Simulation summary

Holes in the valence band of tetragonal ZnAgPS4 in I-4 was studied in HSE06+SOC, where its Seebeck coefficient at 600 K (doping 1e+18 per cm³) equals 708 μV/K, its Seebeck coefficient at 600 K (doping 1e+19 per cm³) equals 510 μV/K, its Seebeck coefficient at 600 K (doping 1e+20 per cm³) equals 318 μV/K and its Seebeck coefficient at 600 K (doping 1e+21 per cm³) equals 156 μV/K.

Within r2SCAN, cubic TbBa2SbO6 in Fm-3m is found to have a strongest infrared line of 616 cm-1, a strongest infrared line's intensity of 3146 km/mol, a total infrared intensity of 8279 km/mol and a highest polar longitudinal frequency of 713 cm-1.